First-principles data

With DD-r2SCAN, we obtain for the sulfur-titanium pair (S_C–Ti_Si) in 4H-silicon carbide (ground-state structure at each charge state q) (remark: not checked against measurements) an Ω_rel at q = 0 of 15.7 Å^3, a strain derivative of the formation energy in charge state 0 under tensile biaxial strain in the (001) plane of -517 meV/% and a dE_f/dε (uniaxial stress ∥ [100], tensile ε > 0, q = 0) of -206 meV/%.
With r2SCAN+rVV10//rev-vdW-DF2, we obtain for gaseous MgC11H21NO3 in the saturated vapor over solid Mg2(dmamp)2(acac)2 (molecular solid, P-1, 1 f.u. per primitive cell) (remark: the same calculation in rev-vdW-DF2 missed its lab check on differences between like compounds; melting and decomposition are ignored) a molar fraction at a saturation vapour pressure of 1 Torr of 1.1e-07.
Calculations on an O vacancy near the interface of HfO2/SiO2 on Si(001) (model 2) (2.6 Å into the amorphous SiO2 from interface 1, the upper (001) face of Si against SiO2, total charge 0, reaction: Si-Si + H2O → Si-OH + H-Si) with DFT-HSE06 (remark: one path at one site in one model; may include a change elsewhere in the stack; not checked against measurements) yield an initial-state energy relative to the isolated neutral site and gas-phase H2O of -0.05 eV, an ETS − E(site⁰) − E(H2O, gas) of 0.86 eV and a formation energy of the final state from the neutral site and gas-phase H2O of -2.52 eV.
Calculations on the reaction Mn(CF3COO)* + Cl* + CF3COOH(g) → Mn(CF3COO)2* + HCl(g) at a top Mn atom (originally bonded to 5 Cl) on MnCl2(10-14) facet (1.58 nm² supercell) with r2SCAN+rVV10 (remark: not checked against measurements) yield an energy of reaction for ligand uptake of 0.12 eV.
Calculations on tantalum-site magnesium (Mg_Ta) in Ta2AlC [P63/mmc] with DFT-r2SCAN yield a magnetic moment on the Mg atom of 0 μ_B, a trace of the relaxation volume tensor of 1.8 Å^3, a closest Mg-C contact of 2.23 Å and a closest Mg-Al contact of 2.83 Å.
With DFT-r2SCAN, we obtain for an O atom (bonded to 2 In and 1 Ga; 3.57 Å from the defect) at interstitial H (charge -1; as a hydroxyl; nearest metals Zn at 2.5 Å, In at 2.6 Å, In at 2.7 Å, In at 2.7 Å and In at 2.7 Å) in amorphous InGaZnO4 cooled from the melt at 3 K/ps (remark: such values missed their lab check; a learned potential made the glass; metals trap two of the electrons, and in HSE06 such forms are almost never as stable as charge +1; includes a lasting rearrangement of the glass) a ¹⁷O QCC (C_Q) of 6.10 MHz and an EFG asymmetry parameter η of 0.25.
With HSE06 on r2SCAN geometries, we obtain for rutile GeO2 (P42/mnm) doped with Ti on 6.25% of the Ge sites (2.2×10²¹ cm⁻³) (periodically doped with neutral impurities, r2SCAN cell parameters from before doping, excluding SOC) (remark: not checked against measurements) a valence-band shift ΔEv relative to the undoped crystal, aligned at the host cores of 0.003 eV, a band-unfolding weight of the VBM state of 100 %, a Ti-projected weight of the valence-band edge of 0.1 %, a conduction-band shift ΔEc relative to the undoped crystal, aligned at the host cores of 0.261 eV, a spectral weight retained by the conduction band edge of 65 % and a Ti character at the bottom of the conduction band of 23 %.
Calculations on the carbon-germanium pair (C_Si–Ge_Si) in alpha-quartz silicon dioxide [P3221] (total spin moment of 1 μB in the -1 charge state and 0 μB in the -2 charge state) with DFT-HSE06 (remark: one charge is never the lowest (negative U); the same atoms are lower as another defect; such values missed their lab check) yield a 0 K emission peak width (FWHM) for capture of a VBM hole by the -2 charge state of 0.63 eV.
Calculations on an F atom (in F6Mo; bonded to Mo; accepting an H bond from O; one of 4 alike) of reacted MoF6 (turned into F6MoO (with O from the slab, on Ga)) on GaN(0001) with 0.75 ML OH and 0.25 ML H2O together capping every top Ga atom (surface coverage 0.95 nm⁻²) with r2SCAN ΔSCF on r2SCAN+rVV10 geometries (remark: its lab check passed, but had no case like this; the slab has an unscreened polarization field; the surface is metastable, as it has a lower form; the slab's own field lowers the top's lines by roughly 0.2 eV against the substrate's; other products may be lower) yield a F 1s binding energy (referenced to the vacuum level of the adsorbate-free surface, calibrated to one measured line) of 689.86 eV.
With HSE06 on r2SCAN geometries, we obtain for an O atom (bonded to 1 Ga and 3 Zn; 2.81 Å from the defect) at interstitial H (charge +1; as a hydroxyl; nearest metals Ga at 2.4 Å, Zn at 2.6 Å, Zn at 2.7 Å, In at 2.7 Å and Ga at 3.0 Å) in amorphous phase of In-Ga-Zn-O with 2:1:3 cation stoichiometry (remark: such values missed their lab check; a learned potential made the glass) a ¹⁷O QCC (C_Q) of -3.63 MHz.
Calculations on the CO2* → CO* + O* step on ZrSi2(021) with Si termination and axes c < a < b with r2SCAN+rVV10//rev-vdW-DF2 (remark: not checked against measurements) yield an energy of reaction with all species adsorbed separately of -1.06 eV.
With LAK on r2SCAN geometries, we obtain for β-Ga2O3 (C2/m) with Ta on 4.17% of the Ga sites (1.6×10²¹ cm⁻³) (periodic array of neutral dopants, site beside 6 O, at the undoped r2SCAN lattice, site symmetry m, no spin-orbit coupling) (remark: not checked against measurements) a net magnetic moment per dopant of 1.02 μ_B, a site-projected magnetic moment of Ta of 0.73 μ_B and a contribution of Ta's neighbours to the magnetic moment of 0.01 μ_B.
Calculations on atomic S on the Cu(100) surface (1.7 S atoms/nm², most stable site) with rev-vdW-DF2 yield a maximum displacement of the host atoms of 0.10 Å and an elastic energy of the host crystal of 0.10 eV.
Calculations on HfO2:Gd (Pca2₁, 6.25% cation-site substitution, 1.56% of O sites vacant for charge balance) ((001) layer under equibiaxial strain of 0%, one Hf30Gd2O63 special quasi-random cell, domain-wall-free switching through Pbcm with oxygen displaced across the cation layers) with DFT-r2SCAN (remark: the same calculation in r2SCAN+rVV10 missed its lab check; real films switch at far lower fields) yield an Ec (intrinsic, max. path slope, forward) of 19.2 MV/cm and a backward intrinsic coercive field (maximum-slope estimate from the switching path) of 19.1 MV/cm.
With r2SCAN-D4/SMD//B3LYP-D4, we obtain for the aqueous cleavage of the Ga-O bond of Ga(OH)2(H2O)-OGa(OH)2(H2O) (a cluster model of Ga2O3) by NH3 (3 further explicit waters, etchant at 1 mol/L, a path on which the metal first binds the new group) (remark: this method missed its lab check; includes the metal's uptake of water; the metal may hold too few waters; forms with a further bridge, which can be much lower, were left out) a Gibbs free energy of the intermediate (bond intact, new non-water ligand on the metal) relative to the separated reactants at 25 °C of -28.9 kJ/mol and a Gibbs energy of the Ga–O cleavage transition state (TS2) at 25 °C measured from the reactants at infinite separation of -7.3 kJ/mol.
Calculations on the reaction Al(C2H5)3* → Al(C2H5)2* + C2H5* on Al-terminated RuAl(100) precovered with 2.5 (EtCp) per nm² (supercell area of 1.61 nm²) with RPBE//rev-vdW-DF2 (remark: the barrier may be far too high, as the path may not begin at the reactant's lowest pose; the layer rearranges into a higher form than its reference, and a lower one may exist; the search may have missed a lower arrangement of the layer; any barrier to entering the layer is left out; no saddle, and the path may rise further) yield an apparent activation energy along the proposed path, relative to the reactant in the gas phase of 2.04 eV.
With scalar-relativistic CCSD(T), we obtain for an isolated Os⁰–Tl⁰ atom pair (lowest-energy state found, with respect to the isolated atoms) (remark: not checked against measurements; lacks spin-orbit coupling, which matters here; less sure, as one determinant describes the pair poorly) an energy relative to the separated atoms at R = 1.6 Å of 27.40 eV, an energy relative to the separated atoms at R = 1.8 Å of 11.03 eV and an energy relative to the separated atoms at R = 2.2 Å of -0.054 eV.
Calculations on the reaction CH3N(C)CH2CHCH2* → CH3N(C)CH2CCH2* + H* on Ni(111) with r2SCAN+rVV10//rev-vdW-DF2 (remark: not checked against measurements) yield an energy of reaction with all species adsorbed separately of 0.11 eV.
With DD-RSH-CAM, we obtain for interstitial gold (Au_i) in HZO (HfZrO4) [P21] (chemically ordered alloy) (remark: a lower state may be missing; the carriers may be the host's own; a further charge may be stable; this method missed its lab check) a q_min (lowest stable charge state) of -1 e.
Calculations on Cu on Ge's site in diamond-cubic Ge [Fd-3m] (at the measured lattice, charge -1, spin 1, about C3v symmetry, nucleus: Ge with 4 Ge at 2.44 to 2.45 Å, 3.96 Å from the atom with the most spin, mean of 3 alike) with DD-PBE0 on HSE06 geometries (remark: the ground state is unsure; probably depends on the cell's size; sensitive to the k-mesh; the isotropic part lacks core polarization) yield an isotropic hyperfine coupling A_iso of the ⁷³Ge nucleus of -1.91 MHz and an anisotropic ⁷³Ge hyperfine coupling constant b (A∥ = a + 2b) of -0.53 MHz.
With r2SCAN+rVV10, we obtain for one CH4 molecule on free-standing graphene with a 16-atom hole (four rings, fused as in pyrene) whose 10 rim atoms are replaced by O (at the physisorption minimum) a COM distance from the sheet midplane of 3.24 Å, a lateral COM distance from the defect centre of 4.73 Å, a net Bader charge on the molecule of 0.00 e, a closest C···C contact between the molecule and the sheet of 3.27 Å, a minimum distance between H of the molecule and O of the sheet of 2.87 Å and a minimum distance between H of the molecule and C of the sheet of 2.97 Å.
Calculations on the recoil ejection of MoS from the surface of initially bare Mo(110), then modified (added S: 7.2 per nm²) (kick along the outward normal to the group MoS as a whole with ligands that it shared with its neighbours, which has 10 Mo-Mo, 1 Mo-S and 3 S-Mo bonds to the surface and whose Mo lies 1.72 Å below the highest atom, 0.84 nm² cell at 0 K) with DFT-r2SCAN yield a ⟨d(Mo-Mo)⟩ to the surface before the kick of 2.89 Å, a pre-kick Mo-S surface-attachment bond length of 3.14 Å, a mean length of its S–Mo bonds with the surface prior to the kick of 2.64 Å, an intra-group Mo-S bond length in the unkicked structure of 2.50 Å, a total Bader charge of the group before recoil of -0.43 e and a Bader partial charge on the recoil molybdenum atom before it is kicked of 0.26 e.
Calculations on a Ga atom (bonded to 5 O; 3.64 Å from the defect) at an O vacancy (charge 0; the missing O was bonded to 1 In and 2 Ga; nearest metals Ga at 1.5 Å, In at 1.9 Å, Ga at 2.2 Å, Ga at 3.4 Å and Ga at 3.5 Å) in amorphous In-Ga-Zn oxide (In:Ga:Zn = 3:2:1) with DFT-r2SCAN (remark: not checked against measurements; a learned potential made the glass; with the core hole its sign may differ) yield a Ga 1s BE shift (initial state only) vs. mean Ga BE of the defect-free film of -0.14 eV and a Ga 1s binding energy shift in the initial-state approximation, relative to the same atom without the defect of -0.03 eV.
Calculations on a Zn atom (bonded to 4 O at 1.92 to 2.03 Å) in amorphous In-Ga-Zn oxide (In:Ga:Zn = 1:3:2) (defect-free, quenched sample 6) with HSE06 on r2SCAN geometries (remark: such values missed their lab check; a learned potential made the glass) yield a ⁶⁷Zn quadrupole coupling C_Q (eQV_zz/h) of 14.5 MHz.